* Ru5Ir in R32, Cu substituting for Ir, 1 in 4: LAK density of states within about 0.4 eV of the Fermi level 0.840 states/eV per atom
* Cs2PdBr4 in P4/mmm, S substituting for Br, 1 in 16: DFT (PBEsol) substitution energy 2.06 eV